Crystal & Space group & System & Functional & Remark & p contribution to the site's PAW-sphere spin magnetisation [electrons] \\
\hline
monoclinic ZrO2 & P21/c & C on O's site next to Y on Zr's site, charge +2, spin 1/2, on the O site with 3 Zr at a mean 2.09 Å, about C1 symmetry, nucleus: O with 1 C at 1.40 Å and 3 Zr at 2.24 to 2.57 Å, 1.4 Å from the atom with the most spin & HSE06 & - & 0.052 \\
wurtzite gallium mononitride & - & W incorporated on the Ga sublattice, charge +1, spin 1, about C3v symmetry, nucleus: N with 4 Ga at 1.94 to 1.95 Å, 4.99 Å from the atom with the most spin, mean of 3 alike & HSE06 & - & 0.002 \\
α-aluminium oxide & - & Hf–F complex (Hf$_\text{Al}$–F$_\text{O}$), charge +1, spin 1/2, about C1 symmetry, nucleus: O with 4 Al at 1.88 to 2.04 Å, 3.03 Å from the atom with the most spin & HSE06 & - & 0.011 \\
baddeleyite-type hafnium dioxide & - & Sc–C complex (Sc$_\text{Hf}$–C$_\text{O}$), charge +1, spin 1, on the O site with 3 Hf at a mean 2.08 Å, about C1 symmetry, nucleus: O with 4 Hf at 2.16 to 2.29 Å, 2.65 Å from the atom with the most spin & HSE06 & the ground state is unsure & 0.018 \\
c-boron nitride & - & C–C complex (C$_\text{N}$–C$_\text{N}$), charge -1, spin 1/2, about C2v symmetry, nucleus: N with 4 B at 1.56 to 1.59 Å, 2.58 Å from the atom with the most spin, mean of 2 alike & HSE06 & - & 0.025 \\